Calculated properties

SrLaFeRuO₆ in Pc, No. 7
functional: r2SCAN+U and HSE06
frequency of the most intense IR-active phonon: 560 cm^-1
integrated molar absorption coefficient of the strongest IR band: 1515 km/mol
IR intensity summed over all modes: 13297 km/mol
highest longitudinal-optic (LO) polar mode frequency: 741 cm^-1

Hf₂GaN in P6₃/mmc, No. 194
functional: DFT (r2SCAN)
superconducting gap Δ: 0.043 meV
London penetration depth λL: 52 nm
superconducting coherence length: 2200 nm
phonon-enhanced Sommerfeld coefficient: 3.9 mJ/(K² mol of formula units)
N(EF) for both spins: 0.30 per eV per atom
unscreened plasma frequency: 4.4 eV

Li₂CrF₆ in P2₁/c, No. 14
functional: r2SCAN+U
ΔEf: -2.9 eV atom⁻¹

KAg₃S₂ in Fd3̄m, No. 227
functional: DFT (r2SCAN)
remark: has imaginary modes
most imaginary phonon frequency: -19 cm^-1
highest phonon frequency ω_max: 318 cm^-1
frequency of the uppermost LO branch as q → 0: 318 cm^-1

CaMg₂Bi₂ in P3̄m1, No. 164, electrons in the conduction band
functional: HSE06+SOC
Seebeck coefficient at 900 K and a carrier concentration of 1e+18 cm⁻³: -194 uV/K
Seebeck coefficient at 900 K and a carrier concentration of 1e+19 cm⁻³: -420 uV/K
Seebeck coefficient at 900 K and a carrier concentration of 1e+20 cm⁻³: -263 uV/K
Seebeck coefficient at 900 K and a carrier concentration of 1e+21 cm⁻³: -101 uV/K

InSb₂Se in C2/m, No. 12, electrons in the conduction band
functional: HSE06+SOC
maximum power factor per unit relaxation time (PF/τ) at 300 K: 9.7 ×10¹⁰ W/(m K² s)
maximum power factor per unit relaxation time (PF/τ) at 600 K: 23 ×10¹⁰ W/(m K² s)
maximum power factor per unit relaxation time (PF/τ) at 900 K: 37 ×10¹⁰ W/(m K² s)

cubic perovskite CsSrCl₃, holes in the valence band
functional: HSE06+SOC
Seebeck coefficient at 300 K and a carrier concentration of 1e+18 cm⁻³: 744 uV/K
Seebeck coefficient at 300 K and a carrier concentration of 1e+19 cm⁻³: 546 uV/K
Seebeck coefficient at 300 K and a carrier concentration of 1e+20 cm⁻³: 348 uV/K
Seebeck coefficient at 300 K and a carrier concentration of 1e+21 cm⁻³: 157 uV/K

KBe₂(BO₃)F₂ in R32, No. 155
functional: DFT (r2SCAN)
peak electromechanical coupling k² of the shear thickness mode: 0.0 %
largest thin-film piezoelectric coefficient e31,f: 0.04 C/m²
energy harvesting figure of merit in the optimum orientation: 0.04 GPa